Relaxed structures from a DFT study of HCN adsorbed on Si-terminated NbSi2(10-12) precovered with 2.0 N per nm²

They can include metastable forms and reference structures, such as a clean host or a free molecule. Learned potentials proposed many of the starting structures, and made any amorphous part.

A slab (CHN4Nb27Si60), relaxed in rev-vdW-DF2 with the first 45 atoms held:
93
Lattice="14.3393 0 0 -4.658 10.7008 0 0 0 22.5" pbc="T T F"
Si 10.837 1.617 6
Si 6.56 2.243 6.037
Si -0.275 5.184 6
Si 9.787 5.81 6.037
Si 2.952 8.751 6
Si -1.325 9.377 6.037
Si 13.782 0.504 6.487
Si 2.67 4.071 6.487
Si 5.897 7.638 6.487
Nb 8.364 0.541 6.881
Si 4.105 1.081 6.863
Nb 11.592 4.108 6.881
Si 7.332 4.648 6.863
Nb 0.479 7.674 6.881
Si 10.559 8.215 6.863
Nb 0.284 2.986 7.313
Nb 3.511 6.553 7.313
Nb 6.738 10.12 7.313
Nb 1.702 0.082 7.744
Nb 4.929 3.648 7.744
Nb 8.156 7.215 7.744
Si 9.119 3.031 7.763
Si -1.993 6.598 7.763
Si 1.234 10.165 7.763
Si 12.238 1.901 8.138
Si 1.126 5.468 8.138
Si 4.353 9.035 8.138
Si 6.803 2.023 8.588
Si 2.526 2.649 8.626
Si 10.03 5.59 8.588
Si 5.753 6.216 8.626
Si -1.082 9.157 8.588
Si 8.981 9.783 8.626
Si 9.748 0.911 9.076
Si -1.364 4.478 9.076
Si 1.863 8.045 9.076
Nb 4.331 0.947 9.47
Si 0.071 1.487 9.451
Nb 7.558 4.514 9.47
Si 3.298 5.054 9.451
Nb 10.785 8.081 9.47
Si 6.525 8.621 9.451
Nb 10.589 3.393 9.901
Nb -0.523 6.96 9.901
Nb 2.704 10.526 9.901
Si 5.072 3.444 10.33
Nb 0.9 4.051 10.316
Si 8.319 7.001 10.309
Nb 4.11 7.625 10.338
Si -2.779 10.57 10.32
Nb 12.003 0.489 10.355
Si 8.242 2.303 10.704
Si 11.442 5.855 10.685
Si 0.351 9.399 10.682
Si 12.83 3.052 11.176
Si 5.962 5.968 11.167
Si 1.714 6.611 11.178
Si 9.218 9.56 11.175
Si 4.966 10.193 11.186
Si 2.804 2.45 11.27
Si 5.811 1.322 11.551
Si 8.947 4.847 11.665
Si -2.193 8.409 11.671
Nb 0.364 1.352 12.049
Nb 3.498 4.953 12.031
Nb 6.79 8.434 12.087
Si 10.433 1.896 12.181
Si -0.692 5.465 12.181
Si 2.603 9.092 12.165
Nb 6.599 3.737 12.391
Nb 3.288 0.178 12.547
Nb 9.728 7.323 12.472
Nb 11.188 4.452 12.842
Nb 7.98 0.902 12.866
Nb 0.032 8.182 12.937
Si 0.845 3.776 12.976
Si 4.432 7.311 13.023
Si 12.42 0.148 13.105
Si 4.286 2.693 13.374
N 7.962 7.265 13.434
N 1.538 0.237 13.456
Si 6.708 6.061 13.513
Si 12.743 2.521 13.592
Si 8.936 3.315 13.591
Si -2.194 6.793 13.605
Si 9.96 9.732 13.562
Si 4.95 9.765 13.585
Si 1.999 6.537 13.662
Si 5.576 0.611 13.942
N 2.176 4.64 13.853
N -0.048 9.867 13.923
C 3.416 4.104 14.236
H 3.965 4.687 14.987

A slab (CHN4Nb27Si60), relaxed in rev-vdW-DF2 with the first 45 atoms held:
93
Lattice="14.3393 0 0 -4.658 10.7008 0 0 0 22.5" pbc="T T F"
Si 10.837 1.617 6
Si 6.56 2.243 6.037
Si -0.275 5.184 6
Si 9.787 5.81 6.037
Si 2.952 8.751 6
Si -1.325 9.377 6.037
Si 13.782 0.504 6.487
Si 2.67 4.071 6.487
Si 5.897 7.638 6.487
Nb 8.364 0.541 6.881
Si 4.105 1.081 6.863
Nb 11.592 4.108 6.881
Si 7.332 4.648 6.863
Nb 0.479 7.674 6.881
Si 10.559 8.215 6.863
Nb 0.284 2.986 7.313
Nb 3.511 6.553 7.313
Nb 6.738 10.12 7.313
Nb 1.702 0.082 7.744
Nb 4.929 3.648 7.744
Nb 8.156 7.215 7.744
Si 9.119 3.031 7.763
Si -1.993 6.598 7.763
Si 1.234 10.165 7.763
Si 12.238 1.901 8.138
Si 1.126 5.468 8.138
Si 4.353 9.035 8.138
Si 6.803 2.023 8.588
Si 2.526 2.649 8.626
Si 10.03 5.59 8.588
Si 5.753 6.216 8.626
Si -1.082 9.157 8.588
Si 8.981 9.783 8.626
Si 9.748 0.911 9.076
Si -1.364 4.478 9.076
Si 1.863 8.045 9.076
Nb 4.331 0.947 9.47
Si 0.071 1.487 9.451
Nb 7.558 4.514 9.47
Si 3.298 5.054 9.451
Nb 10.785 8.081 9.47
Si 6.525 8.621 9.451
Nb 10.589 3.393 9.901
Nb -0.523 6.96 9.901
Nb 2.704 10.526 9.901
Nb 12.005 0.477 10.314
Si 5.082 3.438 10.325
Si 8.336 7.008 10.315
Nb 4.12 7.631 10.336
Si -2.813 10.584 10.328
Nb 0.883 4.062 10.352
Si 8.216 2.294 10.685
Si 11.466 5.823 10.678
Si 0.355 9.438 10.708
Si 12.806 3.033 11.18
Si 5.987 5.983 11.166
Si 1.717 6.628 11.198
Si 9.233 9.583 11.244
Si 4.952 10.179 11.159
Si 2.761 2.476 11.303
Si 5.742 1.309 11.645
Si 8.937 4.854 11.65
Si -2.093 8.514 11.597
Nb 3.563 4.993 12.006
Nb 0.277 1.373 12.074
Si 10.373 1.808 12.101
Nb 6.81 8.473 12.084
Si -0.686 5.579 12.213
Si 2.573 9.095 12.167
Nb 3.373 0.217 12.383
Nb 6.61 3.74 12.39
Nb 9.747 7.323 12.554
Nb 7.958 0.892 12.842
Nb 11.14 4.6 12.936
Nb 0.115 8.067 12.871
Si 12.194 0.368 12.996
Si 0.982 3.957 12.965
Si 4.47 7.347 13.054
Si 4.269 2.694 13.327
Si -3.551 9.8 13.275
N 7.979 7.342 13.443
Si 6.739 6.094 13.512
Si 8.952 3.233 13.562
Si 4.945 9.775 13.576
Si 1.023 10.484 13.603
Si 12.845 2.673 13.734
Si 2.127 6.64 13.698
N 0.246 2.687 13.839
N 2.285 4.774 13.884
N 11.073 6.316 13.886
Si -2.263 7.739 13.969
C 3.509 4.163 14.204
H 4.107 4.685 14.963

A slab (CHN4Nb27Si60), relaxed in rev-vdW-DF2 with the first 45 atoms held:
93
Lattice="14.3393 0 0 -4.658 10.7008 0 0 0 22.5" pbc="T T F"
Si 10.837 1.617 6
Si 6.56 2.243 6.037
Si -0.275 5.184 6
Si 9.787 5.81 6.037
Si 2.952 8.751 6
Si -1.325 9.377 6.037
Si 13.782 0.504 6.487
Si 2.67 4.071 6.487
Si 5.897 7.638 6.487
Nb 8.364 0.541 6.881
Si 4.105 1.081 6.863
Nb 11.592 4.108 6.881
Si 7.332 4.648 6.863
Nb 0.479 7.674 6.881
Si 10.559 8.215 6.863
Nb 0.284 2.986 7.313
Nb 3.511 6.553 7.313
Nb 6.738 10.12 7.313
Nb 1.702 0.082 7.744
Nb 4.929 3.648 7.744
Nb 8.156 7.215 7.744
Si 9.119 3.031 7.763
Si -1.993 6.598 7.763
Si 1.234 10.165 7.763
Si 12.238 1.901 8.138
Si 1.126 5.468 8.138
Si 4.353 9.035 8.138
Si 6.803 2.023 8.588
Si 2.526 2.649 8.626
Si 10.03 5.59 8.588
Si 5.753 6.216 8.626
Si -1.082 9.157 8.588
Si 8.981 9.783 8.626
Si 9.748 0.911 9.076
Si -1.364 4.478 9.076
Si 1.863 8.045 9.076
Nb 4.331 0.947 9.47
Si 0.071 1.487 9.451
Nb 7.558 4.514 9.47
Si 3.298 5.054 9.451
Nb 10.785 8.081 9.47
Si 6.525 8.621 9.451
Nb 10.589 3.393 9.901
Nb -0.523 6.96 9.901
Nb 2.704 10.526 9.901
Nb 12.021 0.479 10.316
Si 5.097 3.433 10.317
Nb 0.891 4.066 10.327
Si 8.329 6.999 10.324
Si -2.826 10.568 10.306
Nb 4.123 7.627 10.351
Si 8.218 2.295 10.693
Si 11.464 5.822 10.682
Si 0.364 9.42 10.685
Si 2.759 2.441 11.139
Si 12.849 3.019 11.157
Si 5.996 5.995 11.174
Si 1.735 6.634 11.177
Si 4.952 10.2 11.185
Si 9.262 9.585 11.279
Si -2.118 8.455 11.602
Si 5.713 1.273 11.666
Si 8.914 4.842 11.667
Nb 0.354 1.373 12.093
Nb 3.573 4.913 12.064
Nb 6.825 8.501 12.068
Si 10.451 1.848 12.195
Si -0.639 5.518 12.201
Si 2.573 9.033 12.182
Nb 3.332 0.181 12.36
Nb 6.474 3.755 12.498
Nb 9.752 7.267 12.566
Nb 7.952 0.886 12.849
Nb 11.139 4.573 12.927
Nb 0.095 8.042 12.856
Si 12.251 0.302 12.971
Si 1.173 3.847 12.954
Si 4.529 7.285 13.088
N 7.975 7.386 13.448
Si -3.568 9.664 13.389
Si 3.327 2.667 13.485
N 4.722 3.657 13.492
Si 12.947 2.78 13.579
Si 8.913 3.227 13.587
Si 6.731 6.164 13.56
Si 1.79 6.267 13.585
Si 4.853 9.671 13.584
Si 1.043 10.408 13.582
N 1.628 0.611 13.782
N 11.035 6.275 13.933
Si -2.208 7.611 13.982
C 2.73 1.181 14.402
H 3.139 0.727 15.311

A slab (CHN4Nb27Si60), relaxed in rev-vdW-DF2 with the first 45 atoms held:
93
Lattice="14.3393 0 0 -4.658 10.7008 0 0 0 22.5" pbc="T T F"
Si 10.837 1.617 6
Si 6.56 2.243 6.037
Si -0.275 5.184 6
Si 9.787 5.81 6.037
Si 2.952 8.751 6
Si -1.325 9.377 6.037
Si 13.782 0.504 6.487
Si 2.67 4.071 6.487
Si 5.897 7.638 6.487
Nb 8.364 0.541 6.881
Si 4.105 1.081 6.863
Nb 11.592 4.108 6.881
Si 7.332 4.648 6.863
Nb 0.479 7.674 6.881
Si 10.559 8.215 6.863
Nb 0.284 2.986 7.313
Nb 3.511 6.553 7.313
Nb 6.738 10.12 7.313
Nb 1.702 0.082 7.744
Nb 4.929 3.648 7.744
Nb 8.156 7.215 7.744
Si 9.119 3.031 7.763
Si -1.993 6.598 7.763
Si 1.234 10.165 7.763
Si 12.238 1.901 8.138
Si 1.126 5.468 8.138
Si 4.353 9.035 8.138
Si 6.803 2.023 8.588
Si 2.526 2.649 8.626
Si 10.03 5.59 8.588
Si 5.753 6.216 8.626
Si -1.082 9.157 8.588
Si 8.981 9.783 8.626
Si 9.748 0.911 9.076
Si -1.364 4.478 9.076
Si 1.863 8.045 9.076
Nb 4.331 0.947 9.47
Si 0.071 1.487 9.451
Nb 7.558 4.514 9.47
Si 3.298 5.054 9.451
Nb 10.785 8.081 9.47
Si 6.525 8.621 9.451
Nb 10.589 3.393 9.901
Nb -0.523 6.96 9.901
Nb 2.704 10.526 9.901
Nb 12.01 0.475 10.312
Si 5.091 3.427 10.319
Nb 0.879 4.062 10.316
Si 8.337 7.006 10.314
Nb 4.127 7.631 10.323
Si -2.818 10.573 10.329
Si 8.212 2.291 10.695
Si 11.465 5.83 10.685
Si 0.358 9.431 10.723
Si 2.746 2.449 11.223
Si 12.813 3.039 11.172
Si 5.975 5.98 11.151
Si 1.73 6.606 11.155
Si 4.961 10.186 11.156
Si 9.234 9.595 11.253
Si 8.937 4.852 11.646
Si -2.088 8.52 11.586
Si 5.709 1.303 11.729
Nb 0.288 1.419 12.065
Si 10.387 1.808 12.117
Nb 3.523 4.941 12.052
Nb 6.817 8.484 12.074
Si -0.674 5.507 12.164
Si 2.611 9.029 12.17
Nb 3.374 0.234 12.411
Nb 6.608 3.757 12.393
Nb 9.737 7.338 12.546
Nb 7.976 0.879 12.836
Si 1.215 4.053 12.946
Nb 0.108 8.028 12.869
Si 12.23 0.426 12.995
Nb 11.142 4.624 12.953
Si 4.499 7.362 13.001
Si 4.271 2.756 13.21
Si -3.588 9.827 13.284
N 7.963 7.34 13.435
Si 6.701 6.113 13.493
Si 8.942 3.217 13.562
Si 2.075 6.567 13.593
Si 4.983 9.8 13.584
Si 12.968 2.806 13.721
Si 1.055 10.396 13.684
N 0.373 2.798 13.777
N 11.075 6.33 13.897
Si -2.292 7.776 13.963
N 3.66 1.573 14.33
C 4.256 0.432 14.671
H -0.852 10.533 15.478

A slab (CHN4Nb27Si60), relaxed in rev-vdW-DF2 with the first 45 atoms held:
93
Lattice="14.3393 0 0 -4.658 10.7008 0 0 0 22.5" pbc="T T F"
Si 10.837 1.617 6
Si 6.56 2.243 6.037
Si -0.275 5.184 6
Si 9.787 5.81 6.037
Si 2.952 8.751 6
Si -1.325 9.377 6.037
Si 13.782 0.504 6.487
Si 2.67 4.071 6.487
Si 5.897 7.638 6.487
Nb 8.364 0.541 6.881
Si 4.105 1.081 6.863
Nb 11.592 4.108 6.881
Si 7.332 4.648 6.863
Nb 0.479 7.674 6.881
Si 10.559 8.215 6.863
Nb 0.284 2.986 7.313
Nb 3.511 6.553 7.313
Nb 6.738 10.12 7.313
Nb 1.702 0.082 7.744
Nb 4.929 3.648 7.744
Nb 8.156 7.215 7.744
Si 9.119 3.031 7.763
Si -1.993 6.598 7.763
Si 1.234 10.165 7.763
Si 12.238 1.901 8.138
Si 1.126 5.468 8.138
Si 4.353 9.035 8.138
Si 6.803 2.023 8.588
Si 2.526 2.649 8.626
Si 10.03 5.59 8.588
Si 5.753 6.216 8.626
Si -1.082 9.157 8.588
Si 8.981 9.783 8.626
Si 9.748 0.911 9.076
Si -1.364 4.478 9.076
Si 1.863 8.045 9.076
Nb 4.331 0.947 9.47
Si 0.071 1.487 9.451
Nb 7.558 4.514 9.47
Si 3.298 5.054 9.451
Nb 10.785 8.081 9.47
Si 6.525 8.621 9.451
Nb 10.589 3.393 9.901
Nb -0.523 6.96 9.901
Nb 2.704 10.526 9.901
Si 5.09 3.439 10.337
Nb 0.893 4.063 10.316
Si 8.312 6.998 10.305
Nb 4.117 7.622 10.329
Si -2.778 10.571 10.31
Nb 11.999 0.489 10.357
Si 8.231 2.287 10.703
Si 11.448 5.856 10.69
Si 0.346 9.416 10.685
Si 2.775 2.455 11.242
Si 12.825 3.047 11.18
Si 5.968 5.946 11.165
Si 1.712 6.622 11.18
Si 9.205 9.555 11.167
Si 4.973 10.175 11.186
Si 5.748 1.26 11.626
Si 8.968 4.821 11.659
Si -2.187 8.405 11.698
Nb 3.503 4.954 12.022
Nb 0.38 1.343 12.052
Nb 6.786 8.418 12.071
Si 10.411 1.909 12.154
Si -0.711 5.525 12.209
Si 2.564 9.064 12.176
Nb 3.276 0.204 12.472
Nb 6.623 3.676 12.489
Nb 9.708 7.32 12.469
Nb 7.945 0.917 12.889
Nb 11.209 4.458 12.859
Nb 0.074 8.044 12.851
Si 0.821 3.79 12.953
Si 4.419 7.31 13.044
Si 12.417 0.169 13.108
Si 4.2 2.69 13.299
N 1.538 0.169 13.433
N 7.946 7.261 13.432
Si 6.657 6.087 13.527
Si 12.796 2.537 13.597
Si 4.901 9.712 13.586
Si 9.929 9.715 13.562
Si 0.99 10.395 13.601
Si 2.002 6.528 13.671
Si -2.217 6.885 13.655
N 2.155 4.649 13.844
Si 9.109 3.422 13.851
N 7.593 2.621 14.005
C 3.38 4.081 14.216
H 3.942 4.627 14.986

A slab (N3Nb27Si60), relaxed in rev-vdW-DF2 with the first 45 atoms held:
90
Lattice="14.3393 0 0 -4.658 10.7008 0 0 0 22.5" pbc="T T F"
Si 10.837 1.617 6
Si 6.56 2.243 6.037
Si -0.275 5.184 6
Si 9.787 5.81 6.037
Si 2.952 8.751 6
Si -1.325 9.377 6.037
Si 13.782 0.504 6.487
Si 2.67 4.071 6.487
Si 5.897 7.638 6.487
Nb 8.364 0.541 6.881
Si 4.105 1.081 6.863
Nb 11.592 4.108 6.881
Si 7.332 4.648 6.863
Nb 0.479 7.674 6.881
Si 10.559 8.215 6.863
Nb 0.284 2.986 7.313
Nb 3.511 6.553 7.313
Nb 6.738 10.12 7.313
Nb 1.702 0.082 7.744
Nb 4.929 3.648 7.744
Nb 8.156 7.215 7.744
Si 9.119 3.031 7.763
Si -1.993 6.598 7.763
Si 1.234 10.165 7.763
Si 12.238 1.901 8.138
Si 1.126 5.468 8.138
Si 4.353 9.035 8.138
Si 6.803 2.023 8.588
Si 2.526 2.649 8.626
Si 10.03 5.59 8.588
Si 5.753 6.216 8.626
Si -1.082 9.157 8.588
Si 8.981 9.783 8.626
Si 9.748 0.911 9.076
Si -1.364 4.478 9.076
Si 1.863 8.045 9.076
Nb 4.331 0.947 9.47
Si 0.071 1.487 9.451
Nb 7.558 4.514 9.47
Si 3.298 5.054 9.451
Nb 10.785 8.081 9.47
Si 6.525 8.621 9.451
Nb 10.589 3.393 9.901
Nb -0.523 6.96 9.901
Nb 2.704 10.526 9.901
Si 5.07 3.435 10.328
Nb 0.901 4.048 10.306
Si 8.323 6.998 10.308
Nb 4.111 7.634 10.332
Si -2.782 10.571 10.321
Nb 12.003 0.49 10.352
Si 8.244 2.301 10.704
Si 11.453 5.858 10.687
Si 0.355 9.394 10.679
Si 2.785 2.442 11.232
Si 12.835 3.059 11.176
Si 5.952 5.971 11.153
Si 1.729 6.603 11.163
Si 9.224 9.571 11.169
Si 4.967 10.193 11.188
Si 5.792 1.354 11.587
Si 8.954 4.846 11.66
Si -2.183 8.421 11.653
Nb 0.368 1.37 12.064
Nb 3.507 4.925 12.061
Nb 6.804 8.444 12.08
Si 10.446 1.897 12.193
Si -0.658 5.417 12.191
Si 2.606 9.058 12.184
Nb 6.604 3.757 12.382
Nb 9.74 7.329 12.464
Nb 3.299 0.193 12.552
Nb 11.191 4.459 12.846
Nb 7.984 0.895 12.861
Nb 0.021 8.183 12.946
Si 1.118 3.871 12.96
Si 4.486 7.299 12.99
Si 12.417 0.14 13.089
Si 4.311 2.676 13.27
N 1.529 0.244 13.432
N 7.973 7.275 13.425
Si 6.723 6.073 13.491
Si 12.749 2.537 13.572
Si 8.937 3.296 13.595
Si 1.783 6.324 13.577
Si -2.184 6.799 13.573
Si 4.938 9.74 13.584
Si 9.962 9.73 13.559
N -0.044 9.901 13.903
Si 5.605 0.629 13.966
